{"formula": "monoclinic MoY2O6", "case": "temp. 300 K", "xc": "DFT-r2SCAN", "cubic anharmonic force as a percentage of the harmonic force at classical thermal displacements": 14, "4ph percentage of the scattering rate of heat-carrying modes": 5, "percentage contribution of tunneling to thermal conductivity": 21}
{"formula": "BiYO3", "sg": "C2/c", "case": "temp. 300 K", "xc": "DFT-r2SCAN", "cubic anharmonic force as a percentage of the harmonic force at classical thermal displacements": 16, "4ph percentage of the scattering rate of heat-carrying modes": 16, "percentage contribution of tunneling to thermal conductivity": 14}
{"formula": "SrGaAlS4", "sg": "P4/nbm", "case": "at 300 K", "xc": "DFT-r2SCAN", "cubic anharmonic force as a percentage of the harmonic force at classical thermal displacements": 17, "4ph percentage of the scattering rate of heat-carrying modes": 9, "percentage contribution of tunneling to thermal conductivity": 5}
{"formula": "Sr3GdRhO6", "sg": "R-3c", "case": "at 300 K", "xc": "DFT-r2SCAN", "cubic anharmonic force as a percentage of the harmonic force at classical thermal displacements": 15, "4ph percentage of the scattering rate of heat-carrying modes": 5, "percentage contribution of tunneling to thermal conductivity": 8}
{"formula": "Gd2Sn2O7", "sg": "Fd-3m", "case": "at 600 K", "xc": "DFT-r2SCAN", "cubic anharmonic force as a percentage of the harmonic force at classical thermal displacements": 20, "4ph percentage of the scattering rate of heat-carrying modes": 17, "percentage contribution of tunneling to thermal conductivity": 27}
{"formula": "BaB4Se7", "sg": "Pmn2_1", "case": "temp. 300 K", "xc": "DFT-r2SCAN", "cubic anharmonic force as a percentage of the harmonic force at classical thermal displacements": 15, "4ph percentage of the scattering rate of heat-carrying modes": 7, "percentage contribution of tunneling to thermal conductivity": 5}
{"formula": "PdRb2Te2", "sg": "Immm", "case": "temp. 300 K", "xc": "r2SCAN+rVV10", "cubic anharmonic force as a percentage of the harmonic force at classical thermal displacements": 23, "4ph percentage of the scattering rate of heat-carrying modes": 13, "percentage contribution of tunneling to thermal conductivity": 4}
{"formula": "MgMnO5P", "sg": "Cc", "case": "temp. 300 K", "xc": "r2SCAN+U", "cubic anharmonic force as a percentage of the harmonic force at classical thermal displacements": 13, "4ph percentage of the scattering rate of heat-carrying modes": 9, "percentage contribution of tunneling to thermal conductivity": 14}